Simulation summary

tetragonal vanadium aluminum germanide (V6AlGe) in P4/mmm / r²SCAN / formation energy per atom: -0.27 eV atom⁻¹
tetragonal Th2Tl3 intermetallic in P4/m / r²SCAN / formation energy per atom: -0.22 eV atom⁻¹
triclinic Cu2ZnSnTe3Se in P1 / HSE06 / formation energy per atom: -0.39 eV atom⁻¹
trigonal zirconium telluride (Zr5Te6) in P-3m1 / r²SCAN / formation energy per atom: -1.03 eV atom⁻¹
tetragonal mercury beryllium sulfide (Hg3BeS4) in I-42m / r²SCAN / formation energy per atom: -0.44 eV atom⁻¹
scheelite-type terbium chromate(V) / r²SCAN+U / formation energy per atom: -2.80 eV atom⁻¹
Ag2TiO3 in C2/c / r²SCAN+rVV10 / formation energy per atom: -1.76 eV atom⁻¹
Rb2Ta3Br9 in C2/m / r²SCAN / formation energy per atom: -1.33 eV atom⁻¹
BiTi8O7 in Cmmm / r²SCAN / formation energy per atom: -2.46 eV atom⁻¹
orthorhombic NaCuSn2 intermetallic in Cmcm / r²SCAN / formation energy per atom: -0.11 eV atom⁻¹
orthorhombic disodium ditungstate (Na2W2O7) in Cmc2_1 / r²SCANh / formation energy per atom: -2.30 eV atom⁻¹; vs measured: Na2W2O7 (Cmce): formation enthalpy -574.8 kcal/mol (298 K)
hexagonal strontium rhodium arsenide (SrRh6As4) in P-6m2 / r²SCAN / formation energy per atom: -0.68 eV atom⁻¹